First-principles data

When additional H atom adsorbed on the Al-terminated (100) surface of RuAl carrying 16.7 preadsorbed H per nm² (periodic surface cell of 1.07 square nanometres) is calculated with rev-vdW-DF2 (remark: the layer rearranges into a higher form than its reference, and a lower one may exist), the net Bader charge on the adsorbate is -0.72 e, the work function change on adsorption is -0.06 eV and the highest harmonic wavenumber of the adsorbate is 1781 cm-1.
When SiH₂I₂ on Co/Si-terminated CoSi(100) in the presence of preadsorbed silicon (13.7 × 10¹⁴ atoms/cm²) (periodic surface cell of 1.17 square nanometres) is calculated with rev-vdW-DF2, the net Bader charge on the adsorbate is -0.04 e, the work function change on adsorption is -0.01 eV and the highest harmonic wavenumber of the adsorbate is 2178 cm-1.
We ran rev-vdW-DF2 on SiH3Cl adsorbed on Si-terminated TaSi2(10-12) precovered with 6.5 I per nm² (1.53 nm² cell) (remark: the surface itself rearranges; an adsorbed state may be short-lived) and found that its net Bader charge on the adsorbate is -0.02 e, its work function change on adsorption is -0.01 eV and its highest harmonic wavenumber of the adsorbate is 2199 cm-1.
We ran r2SCAN+rVV10 on CoCp(CO)2 adsorbed on hydroxylated wurtzite ZnO(10-10), with 3.0 terminal OH, 3.0 bridging OH and 3.0 H2O per nm² (coverage 0.75 per nm², intact) and found that its net Bader charge on the adsorbate is 0.03 e and its vacuum level shift on adsorption is -0.10 eV.
When SiH₃SiHSiH₃ on Si-terminated CoSi₂(111) pre-covered with 3.4 EtCp nm⁻² (periodic surface cell of 1.49 square nanometres) is calculated with rev-vdW-DF2 (remark: an adsorbate has partly split; the layer has a lower arrangement that the search missed), the net Bader charge on the adsorbate is -0.03 e, the work function change on adsorption is 0.12 eV and the highest harmonic wavenumber of the adsorbate is 2160 cm-1.
We ran rev-vdW-DF2 on CH₂CCH adsorbed on the Al(CH₃)-precovered (5.9 nm⁻²), Al/Rh-terminated RhAl(110) surface (periodic surface cell of 1.01 square nanometres) (remark: an adsorbed state may be short-lived) and found that its net Bader charge on the adsorbate is -1.05 e, its work function change on adsorption is -0.17 eV and its highest harmonic wavenumber of the adsorbate is 3117 cm-1.
When H₂ on the DMBD-covered Ru(101̄5) surface (1.8 DMBD nm⁻²) (1.69 nm² cell, dmbd: 2,3-dimethylbutadiene) is calculated with rev-vdW-DF2 (remark: an adsorbed state may be short-lived; it may split as it lands), the net Bader charge on the adsorbate is -0.12 e, the work function change on adsorption is -0.03 eV and the highest harmonic wavenumber of the adsorbate is 2054 cm-1.
When atomic N adsorbed on Mo(110) precovered with 2.3 (Cp) per nm² (1.75 nm² cell) is calculated with rev-vdW-DF2, the net Bader charge on the adsorbate is -1.23 e, the work function change on adsorption is 0.15 eV and the highest harmonic wavenumber of the adsorbate is 566 cm-1.
We ran rev-vdW-DF2 on SiH₂Cl₂ adsorbate on Ni/Si-terminated NiSi(111) with a preadsorbed dmap density of 1.9 nm⁻² (1.54 nm² cell, dmap: 1-dimethylamino-2-propoxide) (remark: an adsorbed state may be short-lived; only a state on top of the layer, and a chemisorbed one may have been missed; the layer has a lower arrangement that the search missed) and found that its net Bader charge on the adsorbate is -0.01 e, its work function change on adsorption is 0.31 eV and its highest harmonic wavenumber of the adsorbate is 2214 cm-1.
When AsH₃ on OH-terminated hexagonal La₂O₃(0001) with 10.0 OH per square nanometre (undissociated, 0.83 molecules/nm²) is calculated with r2SCAN+rVV10 (remark: one of several forms of this termination; the surface is metastable, as it has a lower form; a bond of the surface opens), the net Bader charge on the adsorbate is 0.00 e and the vacuum level shift on adsorption is 0.20 eV.
We ran rev-vdW-DF2 on TaH3(cyclo[CCHCHCHCH])Cp adsorbed on N-terminated ε-TaN(10-11) (remark: an adsorbate's ring lies on the surface, and has nearly left its metal) and found that its net Bader charge on the adsorbate is -1.04 e, its work function change on adsorption (one adsorbate per 1.96 nm²) is -0.62 eV and its highest harmonic wavenumber of the adsorbate is 3164 cm-1.
We ran r2SCAN+rVV10 on GaMe3 adsorbed on bare amorphous HfO2 (undissociated, 0.84 molecules/nm²) (remark: one small patch, and a learned potential made the glass) and found that its net Bader charge on the adsorbate is 0.01 e and its vacuum level shift on adsorption is 0.15 eV.
We ran rev-vdW-DF2 on AlH(CH3) adsorbed on Al-terminated γ-TiAl(110) precovered with 17.5 Al per nm² (1.37 nm² cell) and found that its net Bader charge on the adsorbate is -0.26 e, its work function change on adsorption is -0.02 eV and its highest harmonic wavenumber of the adsorbate is 3018 cm-1.
When atomic H adsorbed on Si-terminated PtSi(011) (axes b < a < c) precovered with 7.6 F per nm² (1.58 nm² cell) is calculated with rev-vdW-DF2 (remark: the surface itself rearranges; the layer rearranges into a lower form than its reference; an adsorbed state may be short-lived; the layer has a lower arrangement that the search missed; may include a further rebuilding of the surface), the net Bader charge on the adsorbate is 0.02 e, the work function change on adsorption is -0.04 eV and the highest harmonic wavenumber of the adsorbate is 2115 cm-1.
When ZrCp(NMe2)3 adsorbed on bare Si0.5Ge0.5(100), with buckled dimers (p(2×2)) (undissociated, 0.82 molecules/nm²) is calculated with r2SCAN+rVV10 (remark: partly dissociated, with a bond stretched by over 18%; one random arrangement of the alloy), the net Bader charge on the adsorbate is -0.37 e and the vacuum level shift on adsorption is -1.65 eV.
When MoO₂Cl adsorbed on the Si-terminated Mo₃Si(110) surface precovered with 17.7 Si atoms/nm² (periodic surface cell of 1.35 square nanometres) is calculated with rev-vdW-DF2 (remark: the search may have missed a lower arrangement of the layer), the net Bader charge on the adsorbate is -2.46 e, the work function change on adsorption is 0.54 eV and the highest harmonic wavenumber of the adsorbate is 716 cm-1.
We ran r2SCAN+rVV10 on HNMe2 adsorbed on fluorinated anatase TiO2(001), with 4.7 terminal F per nm² (undissociated, 0.78 molecules/nm²) (remark: the real surface's reconstruction is left out) and found that its net Bader charge on the adsorbate is 0.19 e and its vacuum level shift on adsorption is -1.02 eV.
When CHOH adsorbed on Al/Cu-terminated θ-CuAl2(101) is calculated with rev-vdW-DF2, the net Bader charge on the adsorbate is -1.18 e, the work function change on adsorption (one adsorbate per 1.41 nm²) is -0.18 eV and the highest harmonic wavenumber of the adsorbate is 3471 cm-1.
When CH₃C(CH₂)CH₂ on the (001) face of Al/Cu-terminated η2-CuAl in the b < c < a setting is calculated with rev-vdW-DF2, the net Bader charge on the adsorbate is -0.80 e, the work function change on adsorption (one adsorbate per 1.23 nm²) is -0.45 eV and the highest harmonic wavenumber of the adsorbate is 3063 cm-1.
When W(NtBu)2(NMe2)2 adsorbed on 4H-SiC(0001), with one H on each top Si atom (undissociated, 0.64 molecules/nm²) is calculated with r2SCAN+rVV10, the net Bader charge on the adsorbate is -0.02 e and the vacuum level shift on adsorption is -0.10 eV.
When ethanethiol adsorbed on clean GaP(110) (undissociated, 0.80 molecules/nm²) is calculated with r2SCAN+rVV10, the net Bader charge on the adsorbate is 0.10 e and the vacuum level shift on adsorption is -0.76 eV.
When adsorbed WCl₅ on a bare β-Si₃N₄ (0001) surface (undissociated, 0.67 molecules/nm²) is calculated with r2SCAN+rVV10 (remark: partly dissociated, with a bond stretched by over 18%; the surface is metastable, as it has a lower form), the net Bader charge on the adsorbate is -0.59 e, the vacuum level shift on adsorption is -0.38 eV and the magnitude of the adsorbate's Hirshfeld spin moment is 1.05 μB.
When SiH₃N(CH₃)₂* on Si-terminated tetragonal WSi₂(112) with Cl* preadsorbed at 8.0 nm⁻² (periodic surface cell of 1.24 square nanometres) is calculated with rev-vdW-DF2 (remark: the surface itself rearranges; the layer has a lower arrangement that the search missed; may include a further rebuilding of the surface), the net Bader charge on the adsorbate is 0.18 e, the work function change on adsorption is -0.57 eV and the highest harmonic wavenumber of the adsorbate is 3025 cm-1.
When Rh(hfac)(CO)2 adsorbed on Rh(211) precovered with 5.6 Al per nm² (1.78 nm² cell, hfac: hexafluoroacetylacetonate) is calculated with rev-vdW-DF2 (remark: it may split as it lands), the net Bader charge on the adsorbate is -2.35 e, the work function change on adsorption is 0.27 eV and the highest harmonic wavenumber of the adsorbate is 3104 cm-1.
When Si₂H₆ adsorbed on Si-terminated NbSi₂(101̄2) precovered with 16.9 Nb per nm² (periodic surface cell of 1.53 square nanometres) is calculated with rev-vdW-DF2 (remark: the surface itself rearranges; the layer rearranges into a lower form than its reference; an adsorbed state may be short-lived; it may split as it lands; the layer has a lower arrangement that the search missed; the layer is metastable), the net Bader charge on the adsorbate is -1.11 e, the work function change on adsorption is 0.16 eV and the highest harmonic wavenumber of the adsorbate is 2138 cm-1.
We ran r2SCAN+rVV10 on N₂H₄(ads) on freestanding ML-WS₂ (undissociated, 0.72 molecules/nm²) and found that its net Bader charge on the adsorbate is 0.02 e and its vacuum level shift on adsorption is -0.22 eV.
When C2H5 adsorbed on Si/Ti-terminated C54-TiSi2(131) (axes a < b < c) is calculated with rev-vdW-DF2, the net Bader charge on the adsorbate is -0.63 e, the work function change on adsorption (one adsorbate per 1.11 nm²) is -0.41 eV and the highest harmonic wavenumber of the adsorbate is 2990 cm-1.
We ran rev-vdW-DF2 on O atom adsorbed on the Hf/N-terminated (100) surface of HfN and found that its net Bader charge on the adsorbate is -1.12 e, its work function change on adsorption (one adsorbate per 1.03 nm²) is 0.95 eV and its highest harmonic wavenumber of the adsorbate is 791 cm-1.
We ran r2SCAN+rVV10 on ZnEt2 adsorbed on bare diamond(100), with symmetric dimers (2×1) (undissociated, 0.99 molecules/nm²) (remark: a lower magnetic state wasn't used; at best metastable, as a reacted form is lower in r2SCAN+rVV10) and found that its net Bader charge on the adsorbate is 0.45 e and its vacuum level shift on adsorption is -0.50 eV.
When Zr(CH3)Cp2Cl adsorbed on Al-terminated D023-ZrAl3(110) is calculated with rev-vdW-DF2, the net Bader charge on the adsorbate is -0.16 e, the work function change on adsorption (one adsorbate per 2.45 nm²) is -0.52 eV and the highest harmonic wavenumber of the adsorbate is 3161 cm-1.
We ran rev-vdW-DF2 on H2 adsorbed on Al-terminated Al3Ta(110) precovered with 8.6 Cl per nm² (1.4 nm² cell) (remark: the surface itself rearranges; the layer has a lower arrangement that the search missed; may include a further rebuilding of the surface) and found that its net Bader charge on the adsorbate is 0.00 e, its work function change on adsorption is 0.00 eV and its highest harmonic wavenumber of the adsorbate is 4281 cm-1.
When cyclo[CH2CH2CHCHCH] adsorbed on Ir(100) is calculated with rev-vdW-DF2, the net Bader charge on the adsorbate is -0.10 e, the work function change on adsorption (one adsorbate per 1.19 nm²) is -0.89 eV and the highest harmonic wavenumber of the adsorbate is 2997 cm-1.